First-principles data

orthorhombic AgCu (space group #51)
functional: SevenNet-0 (machine-learned potential)
energy of mixing from Ag and Cu in the P63/mmc structure: 100.4 meV/atom

hexagonal Ag$_3$Cu (space group #194)
functional: EAM (force field)
energy of mixing from Ag and Cu in the P63/mmc structure: 83.51 meV/atom